Computed values

| Crystal | Space group | Functional | Result |
|---|---|---|---|
| Ca<sub>4</sub>Pt<sub>2</sub>In<sub>5</sub> | P2/m, no. 10 | DFT-r2SCAN | mean Bader charge (Ca) 1.36 e; mean Bader charge (Pt) -1.48 e; mean Bader charge (In) -0.50 e |
| K<sub>2</sub>CrNpSe<sub>4</sub> | P2/m, no. 10 | r2SCAN+rVV10 | mean Bader charge (K) 0.79 e; mean Bader charge (Cr) 1.27 e; mean Bader charge (Np) 1.80 e; mean Bader charge (Se) -1.16 e |
| AlTiN<sub>2</sub> | P4/mmm, no. 123 | DFT-r2SCAN | mean Bader charge (Al) 2.52 e; mean Bader charge (Ti) 1.87 e; mean Bader charge (N) -2.19 e |
| CsUS<sub>3</sub> | P6<sub>3</sub>/mmc, no. 194 | r2SCAN+rVV10 | mean Bader charge (Cs) 0.84 e; mean Bader charge (U) 2.13 e; mean Bader charge (S) -0.99 e |
| Ba<sub>3</sub>MgAu | C2/m, no. 12 | DFT-r2SCAN | mean Bader charge (Ba) 0.85 e; mean Bader charge (Mg) -1.14 e; mean Bader charge (Au) -1.40 e |
| Sr<sub>2</sub>CuAu<sub>4</sub>Si<sub>3</sub> | P-4m2, no. 115 | DFT-r2SCAN | mean Bader charge (Sr) 1.43 e; mean Bader charge (Cu) 0.13 e; mean Bader charge (Au) -1.03 e; mean Bader charge (Si) 0.37 e |
| TlUCl<sub>4</sub> | C2/c, no. 15 | r2SCAN+U | mean Bader charge (Tl) 0.80 e; mean Bader charge (U) 2.05 e; mean Bader charge (Cl) -0.71 e |
| LiSbF6 | R-3 | DFT-r2SCAN | mean Bader charge (Li) 0.93 e; mean Bader charge (Sb) 3.43 e; mean Bader charge (F) -0.73 e |